Calculated properties

Task: estimate the DFT-LDA result for the scandium thallium sulfide ScTlS2 in P63/mmc, hexagonal (under +5.4% shear between [0001] and [1-100]).
Answer: hole effective mass (harmonic mean over directions) 0.292 mₑ, ΔE vs. the undeformed cell 6.512 meV/atom and τ_shear 1.730 GPa

Q: What does PBE+D3 give for Al2Se2ClBr in Pmm2, orthorhombic?
A: The hole effective mass (harmonic mean over directions) is 0.460 mₑ.

Q: What does DFT (PBE) give for K2AuAs in Cmcm (+2% biaxial strain in the (001) plane, other dimensions held)?
A: The hole effective mass (harmonic mean over directions) is 1.389 mₑ, the ΔE vs. the undeformed cell is 4.165 meV/atom and the mean in-plane stress (negative in compression) is 1.030 GPa.

Q: What does r²SCAN+rVV10 give for WMoSe2Te2 in P3m1, trigonal (-1.5% equibiaxial strain in (0001))?
A: The hole effective mass (harmonic mean over directions) is 1.092 mₑ.